First-principles data

With r²SCAN on r²SCAN+rVV10 geometries, we obtain for a surface Ir atom (bonded to 9 Ir, and to C of the adsorbate; 0.1 Å above the adsorbate-free surface's top heavy atom; one of 3 alike) beside the adsorbed product of the step Pt(MeCp)Me3 → Pt(MeCp)Me2* + Me* on clean Ir(111) surface (θ = 0.98 nm⁻²) (remark: the product may have lower forms) an Ir Bader charge (ground state) of 0.07 e and a net Bader charge of the core-ionized iridium atom, core-hole charge included of -0.11 e.